| Crystal | Symmetry | Theory | Remark | Energy of mixing from TiO2 and SnO2 in the P63/mmc structure [meV/atom] |
|---|---|---|---|---|
| TiSn3O8 | P3m1 | rigid-ion Morse (force field) | doubtful: the cell and its end members may not have kept one structure | 5.330 |